Crystal, Space group, Theory, Result
Cs2NaCrCl6, Fm-3m, r2SCAN+U+rVV10, mean Bader basin volume (Cs) 35.1 Å³; mean Bader basin volume (Na) 8.9 Å³; mean Bader basin volume (Cr) 9.1 Å³; mean Bader basin volume (Cl) 29.7 Å³
CrO2H, #31, r2SCAN+U, mean Bader basin volume (Cr) 7.7 Å³; mean Bader basin volume (O) 11.2 Å³; mean Bader basin volume (H) 1.1 Å³